compound; space group; case; functional; remark; result
hydroxylated α-cristobalite SiO2(101) (4.9 OH/nm², single silanols); -; etch step (*O)3Si(CH3) + HF(g) → (*O)2SiF(CH3) + *OH (HF breaking the Si-O back bond), cell area 1.63 nm²; r2SCAN+rVV10; -; "zero-point correction to the activation barrier (from the adsorbed state) -0.04 eV; zero-point correction to the transition-state energy (relative to the separated reactants) 0.04 eV; zero-point correction to the adsorption energy before reaction 0.08 eV; zero-point correction to the reaction energy (from the separated reactants to the product) 0.13 eV"
gaseous SiH3(CF3); -; -; PBE0-D3(BJ); -; "Si-H distance (centre to ligand) 1.479 Å; Si-C distance (centre to ligand) 1.933 Å; intrinsic atomic orbital charge on the central Si 0.59 e; Bader charge on the central Si 2.71 e"
wurtzite GaN with Y on 8.33% of the cation sites; -; (0001) film at -1% biaxial strain, one quasi-random Ga44Y4N48 cell, uniform polarization reversal through the layered hexagonal structure; LDA; "the same calculation in r2SCAN+rVV10 missed its lab check; real films switch at far lower fields"; "intrinsic coercive field from the path's steepest slope (forward) 45.5 MV/cm; intrinsic coercive field from the path's steepest slope (backward) 45.5 MV/cm"
the gas-phase dissociation Sn(OH)(dmamp) → Sn(dmamp) + OH; -; dmamp: 1-dimethylamino-2-methyl-2-propoxo; r2SCAN-D4//ωB97X-D3(BJ); not checked against measurements; bond dissociation energy at 0 K 4.09 eV
CH3CH(CH3)OH adsorbed on Si-terminated C49-TiSi2(021) (axes a < c < b); -; -; optB88-vdW//rev-vdW-DF2; the same calculation in rev-vdW-DF2 missed its lab check; "adsorption energy (negative if bound) -0.70 eV; formation energy (against CH4(g), H2O(g) and H2(g)) 1.42 eV"
bare molybdenum(110); -; "reaction HfCl4 → HfCl3* + Cl* at a full inhibitor layer of acetylacetone (enol) (bound by Hacac → C5H7O2* + ½ H2; 3.3 per nm²), less one molecule per cell,, surface cell area 1.54 nm²"; optB88-vdW//r2SCAN+rVV10; not checked against measurements; "transition-state energy (relative to the separated reactants) -1.20 eV; activation barrier (from the adsorbed state) 0.22 eV; shift of the transition-state energy by the inhibitor (inhibited less uninhibited surface, each at its best site) 1.56 eV; reaction energy (from the separated reactants to the adsorbed products) -1.41 eV"
cyclo-C(CHCH3)CHCHCHCH_ads at the Ir(111) surface; -; -; rev-vdW-DF2; -; "shortest bond from adsorbate C to surface Ir 2.13 Å; longest C-C bond length within the adsorbate 1.52 Å"
HfO2:Sc,H (P21/c monoclinic) with 3.12% cation-site Sc and 1.56% anion-site H; -; zero stress, one Hf31ScO63H special quasirandom structure (SQS); HSE06; not checked against measurements; calculated band gap (counting any defect levels) 5.8 eV
Si; -; substitutional titanium atom, N↑ − N↓ equivalent to 0 μB at q = 0 and 1 μB at q = -1; HISS; "from an extrapolated curve; such barriers missed their lab check, and real ones can be far lower"; classical capture barrier from the configuration-coordinate curves (electron capture at charge 0) 1.09 eV
oxygen-deficient Ga-doped rutile TiO2 (2 Ti-site Ga and 1 O vacancy in 8 f.u.); -; lowest-energy ordering identified, epitaxial (110) film strained biaxially by +2%, P1, parent rutile axes with a ≤ b, single-domain state at T = 0 K, strain held fixed; PBEsol; "the same calculation in r2SCAN+rVV10 missed its lab check; for one orientation of the dopants; the cell is polar, so this may be a frozen ferroelectric's response; r2SCAN+rVV10 missed a lab check of how strain shifts anatase's soft mode; undoped rutile TiO2 comes out much too soft"; "polarization induced by 1 MV/cm (normal to the film, in the softer sense) 5.13 μC/cm²; energy density stored at 1 MV/cm (normal to the film, in the softer sense) 2.53 J/cm³"
SiCl(OH2)⁺ formation from gas-phase SiCl2(OH2) (e⁻ + SiCl2(OH2) → SiCl(OH2)⁺ + Cl + 2e⁻); -; -; r2SCAN-D4//ωB97X-D3(BJ); not checked against measurements; thermochemical threshold energy at 0 K 10.81 eV
amorphous InGaZnO4 (a-InGaZnO4); -; "O atom (bonded to 3 In and 1 Ga; 2.55 Å from the defect) at interstitial H (charge -1; as H on metal; nearest metals In at 1.9 Å, Zn at 2.1 Å, Ga at 2.1 Å, Zn at 2.3 Å and In at 3.1 Å)"; LAK on r2SCAN geometries; "such values missed their lab check; a learned potential made the glass; usually not the lowest form at this charge"; quadrupole coupling C_Q of ¹⁷O 1.60 MHz
(110)-oriented 180° domain wall in tetragonal BaTiO3; -; at -1% biaxial strain perpendicular to the polar axis; r2SCAN+rVV10; not checked against measurements; "calculated band gap (of a single domain, on the supercell's k-mesh) 2.3 eV; calculated band gap (with the walls, on the supercell's k-mesh) 2.3 eV; valence band edge relative to a single domain's 0.00 eV; conduction band edge relative to a single domain's -0.01 eV"
α-Al2O3; R-3c; rhenium substituting for aluminum, isotropic average, defect density 1e20 cm-3, +1 charge state, 3 unpaired spins, electron-phonon scattering not included; r2SCAN + T-matrix and Boltzmann transport; "this method missed its lab check on dopants that give free carriers; leaves out scattering by the defect's spin or reorientation; may not be converged in the phonon mesh"; lattice thermal conductivity at 300 K (with only the defect's mass change) 27.9 W/(m K)
4H-SiC; -; iron substituting for carbon, 4H, Fe_C(k), q = +2, 2 unpaired spins, relaxed off-center, no phonon–carrier scattering, n_def = 1×10²⁰ cm⁻³, orientational average; HSE06 (partly with r2SCAN force constants) + T-matrix and Boltzmann transport; "the same calculation in r2SCAN missed its lab check on dopants that give free carriers; the defect's scattering is probably a little low; leaves out scattering by the defect's spin or reorientation; may not be converged in the phonon mesh; from a small supercell, whose images affect the defect strongly"; "lattice thermal conductivity at 300 K (free paths limited by boundaries to 20 nm) 23.0 W/(m K); lattice thermal conductivity at 300 K (free paths limited by boundaries to 100 nm) 44.1 W/(m K); lattice thermal conductivity at 300 K (free paths limited by boundaries to 1000 nm) 71.2 W/(m K)"
clean (111) surface of aluminum; -; adsorbed atomic O, adsorbed at an areal density of 0.91/nm²; r2SCAN on r2SCAN+rVV10 geometries; -; work function with the adsorbate 4.06 eV
initially bare InP(110), after adsorbing 16.3 F per nm²; -; reaction F(g) → F(surface), 1.47 nm² cell; HSE06//r2SCAN+rVV10; "r2SCAN+rVV10 missed its lab check on metals; a rebuilt layer, which a real surface needn't reach"; mean reaction energy (from zero up to this coverage) -4.10 eV
pristine TiN(100); -; O atom (bonded to 2 H, and to Ti of the surface) of intact adsorbed H2O, adsorbed at an areal density of 0.86/nm²; PBEsol ΔSCF on r2SCAN+rVV10 geometries; not checked against measurements; core-level O 1s binding-energy shift (relative to O bonded to 2 H in gaseous H2O, after adding the adsorbate-free surface's work function) -2.91 eV
bixbyite Y2O3; -; nitrogen interstitial defect; r2SCAN with HSE06 band edges; a lower state may be missing; "zero phonon line (hole capture at charge -1) 2.93 eV; relaxation energy (hole capture at charge -1) 1.27 eV; mean phonon energy (hole capture at charge -1) 68 meV; lower bound on the Huang Rhys factor (hole capture at charge -1) 18.6; classical barrier to nonradiative capture (hole capture at charge -1) 0.54 eV; emission width at 300 K (hole capture at charge -1) 0.74 eV"
In3AlAs4; P-43m; tin substituting for aluminum, alloy with ordered site occupancies; r2SCAN+rVV10 with HSE06 band edges + a hydrogenic model with r2SCAN's band mass; "spin-orbit coupling matters here, and is left out; this method missed its lab check"; "transition level above valence band (+1/0) 1.03 eV; transition level below conduction band (+1/0) 0.00 eV"
the aqueous cleavage of the Ge-O bond of Ge(GeH3)3-OGeH3 (a cluster model of germanium's native oxide) by OH⁻; -; 3 further explicit waters, etchant at 1 mol/L, associative path; ωB97M-V/SMD//B3LYP-D4; "this method missed its lab check; rough, as its top isn't a saddle"; "gas-phase electronic part of the Gibbs energy barrier at 25 °C -81.2 kJ/mol; continuum solvation part of the Gibbs energy barrier at 25 °C 52.3 kJ/mol; zero-point part of the Gibbs energy barrier at 25 °C 7.4 kJ/mol; thermal enthalpy part of the Gibbs energy barrier at 25 °C -0.1 kJ/mol; entropic (-TΔS) part of the Gibbs energy barrier at 25 °C 56.3 kJ/mol"
hydroxylated monoclinic HfO2(-111), with 2.3 terminal OH and 2.3 bridging OH per nm²; -; band of the O-H stretch of hydrogen-bonded OH bonded to two Hf (one mode per cell) at the reacting site before the step Mo(CO)6 → Mo(CO)5* + CO, 1.3 nm² cell; PBEsol; such values missed their lab check in r2SCAN+rVV10; harmonic wavenumber 2687 cm-1
La4B4Cl5; C2/m; r2SCAN structure, axes b < c < a; PBEsol; -; mean Fermi velocity 6.62 ×10⁵ m/s
GaP; -; gallium–phosphorus divacancy, charge +2, spin 1, about Cs symmetry, nucleus: P with 4 Ga at 2.36 to 2.37 Å, 3.89 Å from the atom with the most spin, mean of 2 alike; r2SCAN on HSE06 geometries; -; net spin on the atom (in its Voronoi cell) 0.041 electrons
cleavage of the Si–N bond of the silicon nitride cluster model Si(OH)3-N(SiH3)2 by H3PO4 in aqueous solution; -; plus 3 explicit H2O, etchant conc. 1 M, proceeding associatively; ωB97M-V/C-PCM//B3LYP-D4; "this method missed its lab check; the change with temperature is unreliable; ωB97M-V's Si-N barriers are far below those from measured etch rates"; "log10 of the Eyring rate per bond in s⁻¹ (80 °C, 1 mol/L of etchant) 0.5; log10 of the Eyring rate per bond in s⁻¹ (160 °C, 1 mol/L of etchant) 0.6"
beta-Si3N4; P63/m; germanium substituting for nitrogen, N site type: 3 × Si at mean 1.73 Å, spin polarization 1 μB at q = +2 and 0 μB at q = +1; HISS; "one charge is never the lowest (negative U); such values missed their lab check"; "relaxation energy (charge +2, from the geometry of charge +1) 0.84 eV; Huang Rhys factor (charge +2, from the geometry of charge +1) 13; effective phonon energy (charge +2, along the +2/+1 configuration coordinate) 54 meV; relaxation energy (charge +1, from the geometry of charge +2) 1.00 eV; Huang Rhys factor (charge +1, from the geometry of charge +2) 14; effective phonon energy (charge +1, along the +2/+1 configuration coordinate) 64 meV"
elementary step CH3CH(CH3)CH3* → CH3CH(CH2)CH3* + H* at the Al/Co-terminated (110) surface of CoAl; -; -; rev-vdW-DF2; not checked against measurements; reaction energy (each species adsorbed separately) -0.19 eV
acetone adsorbed on bare Rh(111); -; coverage 1.01 per nm², intact; vdW-DF2; -; shortest bond from adsorbate C to surface Rh 2.20 Å
Re(0001) with a terrace Cl coverage of 1.0 nm⁻²; -; etch step *Re + *Cl → ReCl(g) (the Re is an adatom, and takes Cl from the terrace), 1.05 nm² supercell; RPBE//r2SCAN+rVV10; "not checked against measurements; the open-shell product is less sure"; "reaction energy (to the separated products) 5.50 eV; desorption energy of the gaseous product 6.14 eV"
the reaction CH2N(CH2)CHC(CH2)O* → CH2NCHC(CH2)O* + CH2* on Cu(111); -; -; r2SCAN+rVV10//rev-vdW-DF2; the same calculation in rev-vdW-DF2 missed its lab check; activation barrier from the adsorbed reactant 1.33 eV
non-crystalline Hf2Si2O5N2; -; reaction Hf-N + NH3 → Hf-NH2 + H-N of one molecule with one Hf-N bond, a 2 Å bond chosen as representative, with 5 O and 1 N on the attacked Hf and 2 Si and 1 Hf on the leaving N, whose other bonds make 100° and 139° with it; PBE0-D3(BJ) on r2SCAN+rVV10 geometries; "the same calculation in r2SCAN+rVV10 missed its lab check on reaction energies; a learned potential made the glass; other bonds change too; the search is unsure in glasses with a metal; the attacked bond doesn't fully break"; reaction energy (from the free gas and the empty glass, negative if favourable) 0.22 eV
isolated neutral Zn–Re diatomic system; -; lowest-lying state found, central collision (b = 0), energy in the centre-of-mass frame; scalar-relativistic ωB97M-V; not checked against measurements; "distance of closest approach (at 300 eV) 0.875 Å; distance of closest approach (at 1000 eV) 0.657 Å; distance of closest approach (at 3000 eV) 0.4827 Å"